crystal  space group  system  method  result
Sn<sub>3</sub>Cu<sub>2</sub>Au  P-1, no. 2  neutral copper-on-tin antisite defect (CuSn) (next to 2 Au and 4 Cu), 24-atom simulation cell  PBEsol  mean outward shift of the defect site's first shell of neighbours -0.103 Å; largest shift of a host atom 0.180 Å
Cd<sub>4</sub>BeSe<sub>2</sub>Te<sub>3</sub>(010)  Cm, no. 8  slab thickness = 4.3 Å  PBEsol  electron affinity 3.47 eV
CuPt-ordered In<sub>2</sub>AsSb(11-20)  -  slab thickness = 4.5 Å  r2SCAN+D3(BJ)  electron affinity 3.61 eV
Ca<sub>5</sub>Ba<sub>2</sub>(100)  C2/m, no. 12  slab thickness = 19.7 Å  LDA  work function 1.37 eV